First-principles data

1. reaction Cu(cyclo[CCHCHCHCH])(P(CH3)3)* → Cu(P(CH3)3)* + cyclo[CCHCHCHCH]* on Cu(111): rev-vdW-DF2 Cu-C distance in the transition state (breaking bond) 3.28 Å, magnitude of the transition state's imaginary frequency (rigid slab) 27 cm-1, net Bader charge on the adsorbate in the transition state -0.30 e, zero-point correction to the forward barrier -0.02 eV
2. reaction Cu(CH3)* + H* → Cu* + CH4* on Al-terminated θ-CuAl2(001): rev-vdW-DF2 (remark: the saddle is only one stage's, and another may be higher; DFT didn't follow the whole path) Cu-C distance in the transition state (breaking bond) 2.07 Å, C-H distance in the transition state (forming bond) 1.65 Å, magnitude of the transition state's imaginary frequency (rigid slab) 1096 cm-1, net Bader charge on the adsorbate in the transition state -0.88 e, zero-point correction to the forward barrier 0.00 eV